Relaxed structures from a DFT study of Te on S's site beside a vacancy of S in the same plane in free-standing monolayer 2H-MoS2

They can include metastable forms and reference structures, such as a clean host or a free molecule. Learned potentials proposed many of the starting structures, and made any amorphous part.

A slab (Mo36S70Te, charge +2), relaxed in r2SCAN+rVV10:
107
Lattice="19.0338 0 0 -9.5169 16.4837 0 0 0 19" pbc="T T F"
S 9.514 1.833 7.744
S 12.688 1.83 7.733
S 15.891 1.828 7.738
S -1.576 4.573 7.685
S 1.578 4.596 7.742
S 11.109 4.589 7.748
S 14.289 4.601 7.703
S -3.184 7.304 7.707
S 0.013 7.294 7.718
S -1.589 10.063 7.744
S 1.586 15.564 7.749
S 3.152 1.836 7.79
S 6.339 1.833 7.757
S 4.759 4.584 7.758
S 7.933 4.586 7.756
S 3.176 7.336 7.754
S 6.349 7.335 7.763
S 9.52 7.335 7.763
S 12.688 7.332 7.755
S -4.764 10.067 7.763
S 1.588 10.065 7.757
S 4.764 10.08 7.766
S 7.934 10.082 7.778
S 11.101 10.08 7.776
S -6.355 12.825 7.784
S -3.182 12.818 7.762
S -0.002 12.815 7.753
S 3.176 12.819 7.765
S 6.35 12.826 7.779
S 9.517 12.829 7.792
S -7.95 15.583 7.815
S -4.777 15.572 7.78
S -1.595 15.566 7.753
S 4.772 15.57 7.77
S 7.939 15.577 7.806
S -0.029 1.84 7.85
Mo -3.133 5.469 9.233
Mo 3.17 0.01 9.349
Mo 6.343 0.003 9.313
Mo 9.514 0 9.298
Mo 12.688 0.005 9.299
Mo 15.853 0.017 9.333
Mo 7.934 2.749 9.302
Mo -1.63 2.836 9.292
Mo 1.584 2.795 9.342
Mo 4.76 2.755 9.314
Mo 11.107 2.752 9.291
Mo 14.286 2.764 9.266
Mo -0.04 5.469 9.258
Mo 3.174 5.508 9.304
Mo 6.347 5.502 9.31
Mo 9.523 5.496 9.308
Mo 12.708 5.494 9.295
Mo -4.747 8.224 9.303
Mo -1.586 8.202 9.27
Mo 1.576 8.231 9.304
Mo 4.756 8.245 9.315
Mo 7.935 8.243 9.321
Mo 11.11 8.241 9.319
Mo -6.34 10.984 9.328
Mo -3.17 10.978 9.306
Mo -0.006 10.976 9.301
Mo 3.17 10.985 9.315
Mo 6.341 10.993 9.329
Mo 9.518 10.989 9.337
Mo -7.933 13.739 9.35
Mo -4.759 13.734 9.327
Mo -1.587 13.732 9.306
Mo 1.582 13.736 9.306
Mo 4.754 13.737 9.324
Mo 7.927 13.737 9.346
Mo 9.501 16.476 9.388
S 9.524 1.833 10.849
S 12.699 1.849 10.838
S 15.835 1.902 10.845
S 1.548 4.638 10.85
S 11.122 4.575 10.847
S 14.353 4.577 10.814
S -3.127 7.247 10.818
S -0.047 7.26 10.826
S -1.586 10.036 10.843
S 6.353 1.836 10.862
S 3.188 1.857 10.885
S 4.757 4.588 10.861
S 7.937 4.578 10.858
S 3.166 7.332 10.86
S 6.344 7.326 10.868
S 9.523 7.32 10.869
S 12.705 7.314 10.857
S -4.741 10.051 10.862
S 1.571 10.06 10.856
S 4.75 10.072 10.873
S 7.928 10.069 10.879
S 11.111 10.065 10.88
S -6.333 12.813 10.887
S -3.163 12.809 10.864
S -0.004 12.812 10.856
S 3.159 12.82 10.867
S 6.33 12.819 10.886
S 9.515 12.816 10.896
S -7.919 15.566 10.91
S -4.745 15.569 10.88
S -1.582 15.567 10.857
S 1.582 15.574 10.853
S 4.74 15.582 10.869
S 7.895 15.56 10.905
Te -0.069 1.971 11.315

A slab (Mo36S70Te, charge +2, net moment 2 μB), relaxed in r2SCAN+rVV10:
107
Lattice="19.0338 0 0 -9.5169 16.4837 0 0 0 19" pbc="T T F"
S 6.336 1.833 7.74
S 9.514 1.835 7.727
S 12.69 1.831 7.719
S 15.883 1.812 7.721
S 1.592 4.601 7.73
S 4.764 4.587 7.734
S 7.934 4.586 7.733
S 11.105 4.59 7.727
S 14.273 4.608 7.688
S -3.195 7.313 7.695
S 0.026 7.303 7.711
S 3.18 7.34 7.736
S 6.35 7.337 7.738
S 9.52 7.337 7.74
S 12.686 7.335 7.739
S -4.766 10.071 7.744
S -1.589 10.058 7.733
S 1.589 10.068 7.736
S 4.764 10.083 7.742
S -3.184 12.817 7.747
S -0.004 12.814 7.738
S 3.176 12.819 7.743
S -1.596 15.565 7.74
S 1.585 15.564 7.732
S 4.769 15.567 7.746
S -0.024 1.827 7.828
S 3.15 1.838 7.773
S -1.572 4.573 7.76
S 7.936 10.084 7.752
S 11.101 10.082 7.754
S -6.354 12.826 7.765
S 6.35 12.827 7.756
S 9.517 12.83 7.771
S -7.952 15.58 7.793
S -4.781 15.575 7.764
S 7.943 15.575 7.79
Mo 15.856 5.492 9.228
Mo 3.16 0.008 9.334
Mo 6.343 0.002 9.299
Mo 9.516 0.005 9.284
Mo 12.688 0.002 9.283
Mo 15.851 0.003 9.322
Mo 1.582 2.796 9.327
Mo 4.76 2.763 9.299
Mo 7.93 2.751 9.285
Mo 11.107 2.754 9.276
Mo 14.29 2.768 9.253
Mo 17.397 2.774 9.287
Mo 0.012 5.498 9.262
Mo 3.186 5.514 9.29
Mo 6.351 5.502 9.289
Mo 9.522 5.502 9.288
Mo 12.695 5.497 9.285
Mo -4.755 8.235 9.293
Mo -1.587 8.196 9.262
Mo 1.587 8.239 9.295
Mo 7.933 8.246 9.298
Mo 11.105 8.244 9.3
Mo 4.764 8.254 9.295
Mo -3.172 10.975 9.294
Mo -0.001 10.977 9.287
Mo 3.169 10.986 9.296
Mo 6.346 10.991 9.306
Mo 9.518 10.993 9.315
Mo 12.688 10.985 9.31
Mo -7.932 13.736 9.331
Mo -4.762 13.738 9.312
Mo -1.592 13.729 9.293
Mo 1.586 13.732 9.291
Mo 4.756 13.739 9.305
Mo 7.923 13.732 9.327
Mo 9.506 16.475 9.375
S 6.35 1.84 10.846
S 9.523 1.837 10.833
S 12.702 1.851 10.82
S 15.822 1.869 10.841
S 1.585 4.645 10.847
S 4.769 4.594 10.848
S 7.937 4.582 10.84
S 11.111 4.578 10.836
S 14.327 4.584 10.811
S -3.148 7.264 10.815
S -0.023 7.283 10.828
S 3.181 7.34 10.849
S 6.348 7.33 10.848
S 12.694 7.321 10.847
S -1.585 10.032 10.83
S 1.579 10.068 10.848
S -0.003 12.811 10.842
S -1.582 15.568 10.843
S 1.584 15.573 10.838
S 3.186 1.861 10.869
S 9.519 7.324 10.851
S -4.75 10.06 10.853
S 4.756 10.076 10.855
S 7.929 10.07 10.861
S 11.106 10.068 10.864
S -6.337 12.812 10.872
S -3.167 12.808 10.851
S 3.164 12.818 10.851
S 6.33 12.815 10.869
S 9.513 12.814 10.88
S 7.897 15.55 10.894
S -7.919 15.558 10.902
S -4.751 15.571 10.867
S 4.737 15.572 10.859
Te -0.065 1.953 11.312

A slab (Mo36S70Te, charge +1, net moment 1 μB), relaxed in r2SCAN+rVV10:
107
Lattice="19.0338 0 0 -9.5169 16.4837 0 0 0 19" pbc="T T F"
S 9.513 1.834 7.743
S 12.687 1.831 7.732
S 15.89 1.828 7.738
S -1.576 4.576 7.689
S 1.579 4.597 7.743
S 11.108 4.589 7.746
S 14.288 4.603 7.704
S -3.185 7.306 7.708
S 0.014 7.296 7.719
S -1.589 10.065 7.743
S 1.585 15.565 7.747
S -0.028 1.84 7.849
S 3.154 1.836 7.789
S 6.339 1.833 7.756
S 4.759 4.585 7.757
S 7.933 4.586 7.754
S 3.176 7.337 7.752
S 6.349 7.336 7.76
S 9.52 7.335 7.76
S 12.688 7.333 7.753
S -4.764 10.07 7.761
S 1.587 10.067 7.754
S 4.763 10.081 7.762
S 7.934 10.083 7.773
S 11.102 10.081 7.773
S -6.354 12.826 7.782
S -3.183 12.82 7.761
S -0.003 12.817 7.752
S 3.175 12.82 7.761
S 6.35 12.827 7.775
S 9.517 12.83 7.789
S -7.95 15.583 7.813
S -4.778 15.574 7.779
S -1.596 15.567 7.753
S 4.771 15.57 7.766
S 7.94 15.578 7.804
Mo -3.135 5.471 9.234
Mo 6.343 0.003 9.315
Mo 9.515 0.001 9.299
Mo 12.688 0.006 9.299
Mo 15.854 0.014 9.333
Mo -1.631 2.837 9.293
Mo 1.585 2.796 9.342
Mo 4.761 2.757 9.316
Mo 7.933 2.751 9.304
Mo 11.106 2.753 9.292
Mo 14.286 2.764 9.267
Mo -0.038 5.472 9.259
Mo 3.173 5.512 9.305
Mo 6.347 5.502 9.31
Mo 9.523 5.498 9.307
Mo 12.706 5.496 9.296
Mo -4.748 8.227 9.303
Mo -1.587 8.204 9.271
Mo 1.577 8.232 9.304
Mo 4.757 8.247 9.314
Mo 7.934 8.245 9.32
Mo 11.109 8.242 9.318
Mo -6.34 10.985 9.327
Mo -3.171 10.979 9.307
Mo -0.004 10.978 9.302
Mo 3.168 10.987 9.314
Mo 6.342 10.993 9.326
Mo 9.518 10.99 9.334
Mo -7.933 13.739 9.349
Mo -4.759 13.736 9.327
Mo -1.588 13.734 9.307
Mo 1.582 13.736 9.306
Mo 4.754 13.739 9.322
Mo 7.926 13.737 9.344
Mo 3.168 0.01 9.35
Mo 9.502 16.476 9.389
S 12.699 1.85 10.839
S 15.834 1.9 10.847
S 14.35 4.578 10.818
S -3.129 7.251 10.822
S -0.045 7.264 10.83
S -1.586 10.038 10.845
S 6.352 1.838 10.865
S 9.524 1.835 10.851
S 3.188 1.859 10.887
S 1.55 4.639 10.854
S 4.757 4.591 10.864
S 7.937 4.58 10.861
S 11.121 4.577 10.85
S 3.167 7.335 10.862
S 6.344 7.328 10.869
S 9.522 7.322 10.87
S 12.703 7.316 10.86
S -4.743 10.053 10.865
S 1.572 10.062 10.859
S 4.751 10.074 10.873
S 7.928 10.071 10.88
S 11.11 10.067 10.881
S -6.334 12.813 10.888
S -3.164 12.81 10.867
S -0.004 12.813 10.858
S 3.16 12.821 10.868
S 6.329 12.819 10.886
S 9.514 12.816 10.897
S -7.919 15.564 10.915
S -4.746 15.57 10.884
S -1.582 15.568 10.86
S 1.583 15.574 10.855
S 4.74 15.581 10.871
S 7.895 15.557 10.908
Te -0.069 1.969 11.311

A slab (Mo36S70Te, charge +1, net moment 3 μB), relaxed in r2SCAN+rVV10:
107
Lattice="19.0338 0 0 -9.5169 16.4837 0 0 0 19" pbc="T T F"
S 15.816 1.771 7.71
S 1.623 4.571 7.744
S 14.27 4.609 7.736
S -3.198 7.314 7.744
S 0.027 7.375 7.704
S 3.181 1.822 7.802
S 6.345 1.829 7.778
S 9.507 1.832 7.765
S 12.666 1.826 7.75
S -1.573 4.57 7.817
S 4.782 4.584 7.764
S 7.942 4.584 7.771
S 11.104 4.591 7.768
S 3.191 7.349 7.754
S 6.359 7.336 7.772
S 9.525 7.336 7.782
S 12.688 7.333 7.786
S -4.767 10.07 7.786
S -1.595 10.078 7.766
S 1.592 10.091 7.763
S 4.768 10.088 7.771
S 7.941 10.08 7.785
S 11.104 10.077 7.795
S -6.349 12.82 7.802
S -3.185 12.821 7.785
S -0.009 12.823 7.77
S 3.169 12.821 7.771
S 6.347 12.819 7.784
S 9.522 12.823 7.803
S 4.747 15.549 7.771
S -7.942 15.568 7.823
S -4.773 15.569 7.801
S -1.598 15.565 7.777
S 1.572 15.561 7.764
S 7.938 15.561 7.805
S 0.014 1.822 7.857
Mo 0.034 5.59 9.226
Mo 6.345 0.001 9.342
Mo 9.511 0.001 9.324
Mo 17.317 2.7 9.254
Mo 4.771 2.761 9.335
Mo 7.932 2.751 9.328
Mo 11.097 2.751 9.316
Mo 14.266 2.755 9.284
Mo -3.169 5.489 9.286
Mo 3.188 5.516 9.304
Mo 6.359 5.502 9.326
Mo 9.523 5.501 9.332
Mo 12.692 5.493 9.331
Mo -4.752 8.237 9.341
Mo -1.585 8.219 9.295
Mo 7.936 8.246 9.337
Mo 11.108 8.243 9.347
Mo 1.593 8.255 9.31
Mo 4.767 8.257 9.322
Mo -3.174 10.983 9.335
Mo -0.002 10.989 9.321
Mo 3.172 10.993 9.327
Mo 6.348 10.99 9.338
Mo -1.592 13.734 9.334
Mo 1.58 13.734 9.326
Mo 4.749 13.73 9.334
Mo 3.158 16.479 9.315
Mo 6.321 16.469 9.334
Mo 3.167 0.001 9.37
Mo 1.632 2.776 9.358
Mo 9.519 10.989 9.353
Mo 12.69 10.984 9.353
Mo -7.928 13.73 9.366
Mo -4.761 13.735 9.354
Mo 7.921 13.728 9.352
Mo 9.503 16.472 9.389
S 1.572 4.658 10.842
S 3.208 1.849 10.909
S 6.355 1.839 10.891
S 9.519 1.834 10.879
S 12.686 1.84 10.857
S 15.796 1.847 10.87
S 4.765 4.602 10.878
S 7.938 4.583 10.885
S 11.107 4.573 10.882
S 14.324 4.572 10.851
S -3.136 7.272 10.859
S -0.017 7.309 10.86
S 3.178 7.343 10.867
S 6.346 7.331 10.884
S 9.518 7.325 10.896
S 12.696 7.318 10.894
S -1.583 10.048 10.869
S -4.747 10.064 10.9
S 1.583 10.073 10.877
S 4.757 10.077 10.887
S 7.929 10.071 10.9
S 11.105 10.069 10.909
S -6.338 12.812 10.915
S -3.167 12.812 10.897
S -0.003 12.815 10.884
S 3.161 12.818 10.888
S 6.329 12.813 10.9
S 9.51 12.815 10.914
S 7.89 15.549 10.912
S -7.927 15.556 10.931
S -4.749 15.568 10.911
S -1.582 15.567 10.89
S 1.579 15.569 10.879
S 4.732 15.563 10.885
Te -0.085 1.955 11.296

A slab (Mo36S70Te), relaxed in r2SCAN+rVV10:
107
Lattice="19.0338 0 0 -9.5169 16.4837 0 0 0 19" pbc="T T F"
S 12.684 1.83 7.746
S -1.578 4.578 7.688
S 14.286 4.603 7.716
S -3.185 7.307 7.719
S 0.014 7.3 7.727
S 3.158 1.834 7.797
S 6.339 1.833 7.773
S 9.512 1.834 7.761
S 15.89 1.828 7.75
S 1.58 4.598 7.75
S 4.76 4.586 7.769
S 7.933 4.586 7.771
S 11.106 4.59 7.759
S 3.177 7.339 7.764
S 6.349 7.335 7.776
S 9.519 7.335 7.777
S 12.687 7.334 7.766
S -4.765 10.071 7.772
S -1.59 10.07 7.755
S 1.587 10.069 7.766
S 4.762 10.082 7.779
S 7.934 10.083 7.789
S 11.101 10.081 7.788
S -6.353 12.826 7.797
S -3.183 12.822 7.776
S -0.003 12.819 7.768
S 3.174 12.821 7.777
S 6.348 12.827 7.791
S 9.517 12.83 7.804
S -7.949 15.583 7.823
S -4.777 15.573 7.793
S -1.595 15.568 7.771
S 1.584 15.565 7.765
S 4.769 15.57 7.778
S 7.938 15.576 7.815
S -0.029 1.84 7.856
Mo -3.129 5.468 9.241
Mo 6.342 0.003 9.333
Mo 9.515 0.002 9.319
Mo 12.688 0.006 9.316
Mo 15.857 0.012 9.344
Mo -1.632 2.847 9.297
Mo 1.586 2.795 9.348
Mo 4.76 2.758 9.33
Mo 7.932 2.752 9.322
Mo 11.106 2.754 9.309
Mo 14.285 2.765 9.278
Mo -0.044 5.472 9.26
Mo 3.169 5.515 9.315
Mo 6.345 5.501 9.328
Mo 9.525 5.498 9.325
Mo 12.707 5.499 9.308
Mo -4.749 8.226 9.315
Mo -1.587 8.206 9.281
Mo 1.577 8.23 9.314
Mo 4.757 8.248 9.329
Mo 7.933 8.246 9.337
Mo 11.108 8.242 9.334
Mo -6.34 10.984 9.343
Mo -3.173 10.978 9.322
Mo -0.003 10.979 9.317
Mo 3.166 10.987 9.331
Mo 6.342 10.992 9.343
Mo -4.76 13.736 9.344
Mo -1.589 13.733 9.326
Mo 1.582 13.736 9.325
Mo 4.754 13.742 9.339
Mo 3.166 0.008 9.364
Mo 9.518 10.991 9.351
Mo -7.932 13.739 9.363
Mo 7.924 13.737 9.358
Mo 9.499 16.477 9.399
S 14.354 4.579 10.831
S -3.127 7.249 10.834
S -0.048 7.262 10.841
S 6.35 1.84 10.883
S 9.525 1.837 10.871
S 3.185 1.86 10.897
S 12.702 1.852 10.853
S 15.837 1.903 10.858
S 1.541 4.638 10.862
S 4.751 4.593 10.88
S 7.936 4.582 10.88
S 11.125 4.579 10.869
S 3.164 7.335 10.879
S 6.343 7.328 10.887
S 9.523 7.323 10.888
S 12.705 7.316 10.878
S -4.743 10.05 10.883
S -1.586 10.035 10.857
S 1.571 10.057 10.877
S 4.75 10.074 10.891
S 7.928 10.072 10.9
S 11.11 10.067 10.899
S -6.336 12.813 10.905
S -3.165 12.808 10.885
S -0.004 12.811 10.877
S 3.161 12.82 10.887
S 6.33 12.82 10.903
S 9.513 12.818 10.914
S -7.923 15.565 10.931
S -4.75 15.57 10.901
S -1.582 15.568 10.88
S 1.585 15.575 10.874
S 4.743 15.583 10.89
S 7.894 15.558 10.925
Te -0.069 1.969 11.312

A slab (Mo36S70Te), relaxed in HSE06:
107
Lattice="18.902 0 0 -9.451 16.3696 0 0 0 19" pbc="T T F"
S -1.568 4.546 7.7
S 14.189 4.574 7.726
S 0.015 7.246 7.738
S -3.164 7.254 7.73
S 3.136 1.822 7.805
S 6.296 1.821 7.781
S 9.446 1.821 7.769
S 12.596 1.817 7.754
S 15.783 1.815 7.759
S 1.568 4.568 7.761
S 4.727 4.554 7.779
S 7.878 4.555 7.779
S 11.03 4.558 7.768
S 3.155 7.287 7.774
S 6.304 7.284 7.785
S 9.453 7.284 7.786
S 12.599 7.283 7.776
S -4.732 10 7.781
S -1.579 9.999 7.763
S 1.576 9.998 7.775
S 4.728 10.011 7.787
S 7.879 10.012 7.797
S 11.025 10.01 7.796
S -6.31 12.737 7.804
S -3.161 12.732 7.784
S -0.003 12.729 7.776
S 3.153 12.731 7.785
S 6.304 12.737 7.799
S 9.451 12.74 7.811
S -7.895 15.474 7.831
S -4.744 15.465 7.801
S -1.584 15.46 7.779
S 1.573 15.457 7.772
S 4.737 15.461 7.786
S 7.884 15.468 7.824
S -0.031 1.827 7.863
Mo -3.107 5.431 9.245
Mo 6.298 0.003 9.332
Mo 9.45 0.002 9.318
Mo 12.601 0.005 9.315
Mo 15.748 0.011 9.344
Mo 4.728 2.739 9.331
Mo 7.878 2.732 9.322
Mo 11.03 2.734 9.309
Mo 14.187 2.745 9.279
Mo -1.621 2.825 9.299
Mo 1.576 2.775 9.349
Mo -0.043 5.433 9.262
Mo 3.147 5.477 9.318
Mo 6.301 5.463 9.329
Mo 9.459 5.46 9.326
Mo 12.619 5.461 9.31
Mo -1.576 8.148 9.282
Mo -4.717 8.168 9.316
Mo 1.567 8.172 9.316
Mo 4.725 8.191 9.331
Mo 7.878 8.188 9.338
Mo 11.031 8.185 9.335
Mo -6.296 10.908 9.343
Mo -3.151 10.902 9.322
Mo -0.003 10.902 9.317
Mo 3.144 10.91 9.331
Mo 6.298 10.916 9.343
Mo -4.727 13.641 9.344
Mo -1.578 13.638 9.325
Mo 1.571 13.64 9.324
Mo 4.721 13.646 9.338
Mo 3.144 0.008 9.363
Mo 9.452 10.915 9.351
Mo -7.877 13.643 9.363
Mo 7.869 13.64 9.357
Mo 9.434 16.362 9.399
S 12.615 1.838 10.844
S 14.253 4.545 10.826
S -3.107 7.201 10.829
S -0.047 7.212 10.836
S -1.575 9.965 10.849
S 3.163 1.846 10.89
S 6.306 1.826 10.875
S 9.459 1.824 10.862
S 15.725 1.889 10.852
S 7.882 4.549 10.872
S 11.048 4.547 10.862
S 1.531 4.605 10.858
S 4.719 4.56 10.873
S 3.143 7.284 10.873
S 6.299 7.277 10.88
S 9.457 7.272 10.881
S 12.617 7.265 10.871
S -4.71 9.981 10.875
S 1.56 9.988 10.87
S 4.717 10.004 10.884
S 7.873 10.002 10.892
S 11.033 9.997 10.891
S -6.292 12.723 10.897
S -3.143 12.719 10.876
S -0.004 12.722 10.868
S 3.14 12.731 10.879
S 6.286 12.73 10.895
S 9.448 12.728 10.905
S 7.839 15.448 10.916
S -7.867 15.456 10.923
S -4.717 15.462 10.892
S -1.571 15.46 10.871
S 1.574 15.466 10.865
S 4.71 15.474 10.881
Te -0.066 1.953 11.3

A slab (Mo36S70Te, charge -1, net moment 1 μB), relaxed in r2SCAN+rVV10:
107
Lattice="19.0338 0 0 -9.5169 16.4837 0 0 0 19" pbc="T T F"
S 12.673 1.82 7.747
S -1.578 4.592 7.684
S 1.618 4.576 7.728
S 14.25 4.586 7.695
S -3.178 7.329 7.718
S 0.007 7.327 7.721
S 3.169 1.824 7.798
S 6.344 1.825 7.777
S 9.507 1.826 7.764
S 15.888 1.835 7.763
S 4.773 4.579 7.767
S 7.933 4.582 7.771
S 11.094 4.583 7.757
S 3.181 7.34 7.76
S 6.351 7.336 7.777
S 9.517 7.336 7.779
S 12.684 7.335 7.765
S -4.764 10.077 7.779
S -1.59 10.073 7.766
S 1.587 10.078 7.771
S 4.762 10.087 7.785
S 7.934 10.088 7.797
S 11.102 10.086 7.796
S -6.353 12.83 7.809
S -3.181 12.822 7.789
S -0.005 12.82 7.78
S 3.175 12.826 7.788
S 6.349 12.834 7.803
S 9.517 12.837 7.817
S -7.95 15.588 7.835
S -4.773 15.568 7.804
S -1.595 15.562 7.781
S 1.581 15.561 7.774
S 4.77 15.575 7.79
S 7.937 15.586 7.831
S -0.03 1.85 7.876
Mo 15.851 5.442 9.212
Mo 0.014 5.457 9.224
Mo 6.345 0 9.342
Mo 9.513 -0.001 9.328
Mo 12.682 0.004 9.324
Mo 7.932 2.748 9.326
Mo 11.098 2.749 9.31
Mo 4.769 2.753 9.332
Mo 14.265 2.76 9.28
Mo -1.643 2.878 9.314
Mo 3.181 5.507 9.307
Mo 6.349 5.499 9.328
Mo 9.521 5.496 9.326
Mo 12.695 5.491 9.301
Mo -4.751 8.226 9.31
Mo -1.587 8.214 9.291
Mo 1.58 8.233 9.307
Mo 4.76 8.248 9.329
Mo 7.933 8.247 9.34
Mo 11.107 8.242 9.335
Mo -3.171 10.98 9.333
Mo -0.004 10.981 9.327
Mo 3.166 10.989 9.338
Mo -1.588 13.733 9.339
Mo 1.581 13.736 9.336
Mo 3.174 0.007 9.373
Mo 15.855 0.021 9.356
Mo 19.017 0 9.411
Mo 1.61 2.789 9.351
Mo -6.339 10.986 9.352
Mo 6.342 10.996 9.351
Mo 9.518 10.995 9.359
Mo -7.931 13.744 9.376
Mo -4.757 13.736 9.357
Mo 4.753 13.746 9.351
Mo 7.924 13.744 9.371
S 14.333 4.569 10.838
S -3.138 7.226 10.821
S -0.033 7.243 10.827
S 6.353 1.839 10.889
S 9.522 1.836 10.876
S 12.691 1.849 10.857
S 3.196 1.857 10.903
S 15.827 1.922 10.869
S 1.559 4.631 10.865
S 4.756 4.592 10.879
S 7.936 4.58 10.881
S 11.12 4.577 10.869
S 3.163 7.33 10.87
S 6.342 7.327 10.887
S 9.523 7.321 10.889
S 12.707 7.31 10.871
S -4.742 10.044 10.889
S -1.585 10.034 10.869
S 1.572 10.052 10.881
S 4.749 10.071 10.895
S 7.928 10.072 10.905
S 11.11 10.064 10.904
S -6.335 12.813 10.916
S -3.165 12.807 10.899
S -0.003 12.81 10.89
S 3.161 12.82 10.897
S 6.329 12.823 10.913
S 9.514 12.821 10.924
S -7.921 15.572 10.942
S -4.746 15.569 10.913
S -1.582 15.568 10.891
S 1.582 15.574 10.885
S 4.741 15.59 10.9
S 7.894 15.57 10.937
Te -0.066 1.992 11.316

A slab (Mo36S70Te, charge -1, net moment 1 μB), relaxed in HSE06:
107
Lattice="18.902 0 0 -9.451 16.3696 0 0 0 19" pbc="T T F"
S 1.609 4.543 7.737
S -1.567 4.559 7.696
S 14.149 4.552 7.701
S -3.156 7.284 7.724
S 0.006 7.28 7.729
S 3.149 1.81 7.807
S 6.3 1.812 7.785
S 9.442 1.813 7.772
S 12.585 1.807 7.755
S 15.779 1.821 7.77
S 4.74 4.546 7.775
S 7.878 4.549 7.779
S 11.016 4.551 7.764
S 3.159 7.289 7.769
S 6.307 7.284 7.785
S 9.451 7.284 7.786
S 12.596 7.285 7.772
S -4.731 10.01 7.786
S -1.579 10.005 7.775
S 1.576 10.009 7.779
S 4.729 10.017 7.792
S 7.879 10.017 7.803
S 11.025 10.016 7.802
S -6.309 12.741 7.816
S -3.159 12.734 7.797
S -0.004 12.731 7.788
S 3.153 12.737 7.796
S 6.305 12.744 7.81
S 9.451 12.747 7.823
S -7.894 15.477 7.842
S -4.74 15.461 7.811
S -1.584 15.455 7.789
S 1.57 15.453 7.782
S 4.738 15.466 7.797
S 7.883 15.475 7.837
S -0.027 1.832 7.876
Mo 0.017 5.422 9.225
Mo 15.735 5.411 9.209
Mo 6.301 0 9.342
Mo 9.448 -0.001 9.327
Mo 12.595 0.003 9.324
Mo 4.736 2.733 9.332
Mo 7.878 2.728 9.326
Mo 11.021 2.729 9.31
Mo 14.168 2.74 9.28
Mo -1.625 2.846 9.309
Mo 3.16 5.469 9.308
Mo 6.306 5.46 9.328
Mo 9.454 5.457 9.325
Mo 12.606 5.452 9.3
Mo -4.719 8.172 9.309
Mo -1.576 8.161 9.293
Mo 1.57 8.178 9.307
Mo 4.727 8.191 9.329
Mo 7.878 8.189 9.339
Mo 11.029 8.185 9.334
Mo -3.15 10.906 9.333
Mo -0.003 10.906 9.327
Mo 3.145 10.913 9.337
Mo 6.298 10.919 9.35
Mo -1.577 13.638 9.339
Mo 1.57 13.641 9.336
Mo 4.721 13.65 9.35
Mo 3.152 0.006 9.372
Mo 15.747 0.019 9.355
Mo 1.598 2.766 9.351
Mo -6.296 10.91 9.35
Mo 9.452 10.918 9.358
Mo -7.876 13.647 9.374
Mo -4.725 13.641 9.356
Mo 7.869 13.647 9.37
Mo 9.435 16.366 9.408
S 12.604 1.836 10.848
S 14.231 4.538 10.829
S -3.121 7.182 10.814
S -0.031 7.198 10.82
S 3.175 1.843 10.895
S 6.31 1.826 10.881
S 9.457 1.823 10.868
S 15.719 1.907 10.858
S 7.882 4.548 10.873
S 11.043 4.545 10.86
S 1.551 4.598 10.858
S 4.723 4.56 10.871
S 3.141 7.279 10.862
S 6.299 7.276 10.878
S 9.457 7.27 10.88
S 12.618 7.26 10.861
S -4.711 9.975 10.879
S -1.574 9.968 10.861
S 1.563 9.983 10.873
S 4.717 10.001 10.886
S 7.873 10.001 10.895
S 11.033 9.994 10.894
S -6.292 12.723 10.907
S -3.143 12.719 10.89
S -0.002 12.722 10.882
S 3.14 12.732 10.888
S 6.286 12.733 10.904
S 9.448 12.73 10.915
S -7.866 15.461 10.933
S -4.713 15.461 10.904
S -1.57 15.46 10.883
S 1.572 15.466 10.876
S 4.709 15.481 10.891
S 7.84 15.458 10.927
Te -0.06 1.969 11.304
